Cu4Mg2TiSnS2Te6 [Cm] was studied in DFT (LDA) (remark: doubtful: it includes the strain energy of another functional's geometry), where its Cu2MgSnSTe3–Cu2MgTiSTe3 mixing energy (Cm endmembers as reference) equals 2.664 meV per atom.